{"compound": "cubic SrTiO3", "space_group": "Pm-3m", "system": "B on Ti's site, with the pure elements as reservoirs", "method": "r2SCAN with HSE06 band edges", "remark": "not checked against measurements", "formation energy (EF = Eg/2) [eV]": 5.07, "q minimizing the formation energy E_f(q) at EF = Eg/2 above the VBM [e]": -1}
{"compound": "o-HfO2 (Pbcn)", "system": "εxx = εyy = +2% referred to the polar phase's (111) plane, this phase's own lowest-energy orientation", "method": "HSE06 on r2SCAN+rVV10 geometries", "remark": "not checked against measurements", "energy relative to the polar orthorhombic Pca2_1 film [meV per formula unit]": 9.3}